Computed values

Calculations on hydrogen interstitial close to the amorphous HfO2/amorphous InGaZnO4 interface (host a-InGaZnO4, depth from interface 1: 6.8 Å, bonded neighbors: 1 O at q = +1, 1 O at q = -1) with TASK (remark: one site in one model; shallow levels aren't counted) yield a charge state stable throughout the band gap of amorphous InGaZnO4 of 1 e.

With HSE06, we obtain for hydrogen interstitial close to the amorphous Al2O3/amorphous InGaZnO4 interface (depth of 4.5 Å in amorphous InGaZnO4 from interface 1, 1 O neighbor(s) in charge state +1, 1 Ga neighbor(s) in charge state -1) (remark: one site in one model; shallow levels aren't counted; its depth differs with its charge) a charge state stable throughout the band gap of amorphous InGaZnO4 of 1 e.

Calculations on an O vacancy with added H near the interface of amorphous SiO2 on amorphous InGaZnO4 (3.3 Å into the amorphous InGaZnO4 from interface 1) with HSE06 (remark: one site in one model; shallow levels aren't counted; the passivant doesn't stay bonded at the defect; includes a wider rearrangement of the stack; its depth differs with its charge) yield a charge state stable throughout the band gap of amorphous InGaZnO4 of 3 e.